## OH-terminated α-cristobalite SiO2(101) bearing 4.9 single Si–OH groups per square nanometer, surface O atom (bonded to Si, and to Hf of the adsorbate; 0.3 Å below the adsorbate-free surface's top heavy atom) beside the adsorbed product of the step O-HfCl3* + MeOH → O-HfCl2(OMe)* + HCl (earlier: HfCl4 binds at O-H and loses Cl as HCl), coverage 0.61 per nm²
r2SCAN+rVV10 results
remark: the product may have lower forms
length of the O–Si bond: 1.61 angstrom
d(O–Hf_ads): 1.93 angstrom